Task: estimate the GGA-PBEsol result for LiCd2InSe4 (I-42m).
Answer: frequency of the lowest Γ-point optical mode (negative values denote imaginary frequencies) 49.01 cm-1